## Sr₂IrN₂ [I4/mmm], neutral V_N defect, relative to the pure elements, supercell of 25 atoms
PET-OMAD-S (machine-learned potential) results
formation energy: 2.59 eV

## Ru₂CoPtAl₄ [Cmmm], neutral Ru_Pt defect, relative to the pure elements, supercell of 32 atoms
r2SCAN+rVV10 results
formation energy: 1.03 eV

## ordered In₀.₇₅Ga₀.₁₂₅Al₀.₁₂₅P [R3m], neutral V_In defect (site 5 of 6), relative to the pure elements, supercell of 48 atoms
OFR2 results
remark: doubtful: it includes the strain energy of another functional's geometry
formation energy: 4.30 eV

## WPt6Ni [P4/mmm], neutral B interstitial, 32-atom cell, from the pure elements
r2SCAN+rVV10 results
formation energy: 0.13 eV